DFT results

Q: What does r2SCAN + Kubo-Greenwood on PBEsol geometries give for a random distribution of interstitial boron in Ir [No. 225] (12.0 defects per 100 lattice sites, static lattice, directionally averaged) (remark: not checked against measurements; spin-orbit coupling, which is left out, would probably raise it)?
A: The residual resistivity is 21.7 μΩ cm and the residual resistivity per defect concentration is 1.8 μΩ cm per % of sites.

Q: What does r2SCAN-D4//ωB97X-D3(BJ) give for gaseous Ir(O2CH) (name: (formato)iridium) (remark: the singlet is spin-contaminated, so the true gap may differ much; a ground state's spin is unsure)?
A: The electronic energy of the singlet relative to the triplet is 0.05 eV.

Task: estimate the LAK ΔSCF on r2SCAN geometries result for an O atom (neighbours Zn at 1.94 Å (which has 5 O), In at 2.08 Å (6 O), In at 2.13 Å (4 O); 2.72 Å from the defect) at an O vacancy holding one H (charge -1; as H on metal; the missing O was bonded to 2 In and 2 Zn; nearest metals In at 2.1 Å, Zn at 2.2 Å, Zn at 2.3 Å, In at 2.4 Å and In at 2.8 Å) in amorphous In-Ga-Zn-O (In:Ga:Zn = 4:2:3) (remark: not checked against measurements; a learned potential made the glass; it may ionize in a larger cell; metals trap two of the electrons, and in HSE06 such forms are almost never as stable as charge +1; without the cell's charged background, about 0.2 eV higher per unit of positive charge).
Answer: core-level O 1s binding-energy shift (relative to its element's mean in the defect-free film) -1.21 eV

Q: What does HSE06 ΔSCF on r2SCAN geometries give for a Ga atom (neighbours O at 1.82, 1.83, 1.89 and 1.89 Å; nearest metal Zn at 2.89 Å) in amorphous In-Ga-Zn-O (In:Ga:Zn = 1:3:6) (no defects, quench #1) (remark: not checked against measurements; a learned potential made the glass)?
A: The core-level Ga 2p binding-energy shift (relative to its element's mean in the defect-free film) is -0.01 eV.

Q: What does r2SCAN meta-GGA give for an In atom (bonded to 6 O; to 5 O without the defect; 2.64 Å from the defect) at interstitial H (charge +1; as a hydroxyl; nearest metals In at 2.6 Å, In at 2.6 Å, In at 2.7 Å, Ga at 2.8 Å and Ga at 2.9 Å) in amorphous In-Ga-Zn-O (In:Ga:Zn = 3:1:2) (remark: not checked against measurements; a learned potential made the glass; without the cell's charged background, about 0.2 eV higher per unit of positive charge; with the core hole its sign may differ)?
A: The initial-state In 1s binding-energy shift (relative to its element's mean in the defect-free film) is -0.10 eV and the initial-state In 1s binding-energy shift (relative to the same atom without the defect) is 0.04 eV.

Q: What does transition-state theory on HSE06-D3(BJ)//r2SCAN+rVV10 give for the reaction HfCp2Me2 → Hf(C5H5)2Me* + Me* (with one of the surface's OH pulled off it and onto the Hf in the product's settled form, so that the unit has no bond to the surface; HfCp2Me2 = bis(cyclopentadienyl)dimethylhafnium) on Cu₂O(100) model of the Cu native oxide, with 5.6 bridging OH sites per nm² (1.43 nm² supercell, gas pressure 10 Pa) (remark: r2SCAN+rVV10 missed its lab check on sticking probabilities; a product has no bond to the surface, and might desorb; the product can fall back, so it assumes a further step that takes 1 s; with estimated vibrations)?
A: The log10 of the net rate per site in s⁻¹, ignoring competing reactions (150 °C) is -1.7, the log10 of the net rate per site in s⁻¹, ignoring competing reactions (250 °C) is -1.8, the log10 of the net rate per site in s⁻¹, ignoring competing reactions (350 °C) is -1.9 and the log10 of the net rate per site in s⁻¹, ignoring competing reactions (450 °C) is -2.5.

Q: What does optB88-vdW//rev-vdW-DF2 give for the reaction Ru(PhEt)* + O* → Ru* + cyclo[C(CH2CH3)(O)CHCHCHCHCH]* on Ru(0001) (PhEt: ethylbenzene) (remark: this method puts whole depositions too far uphill)?
A: The reaction energy (each species adsorbed separately) is 1.14 eV.

Task: estimate the r2SCAN meta-GGA result for a freestanding nanowire (growth direction [100], diameter 0.43 nm) of RhSi [No. 62] (6 atoms per unit cell, composition Rh₃Si₃, T = 300 K, transport along the wire axis) (remark: not checked against measurements; partly reconstructed from the ideal cut).
Answer: ballistic conductance 1.00 G₀, ballistic conductance per cross-sectional area 0.524 ×10¹⁵ S/m², ratio to the bulk's ballistic conductance per area 4.48 and ratio to the bulk's conductivity (at the same constant relaxation time) 10.1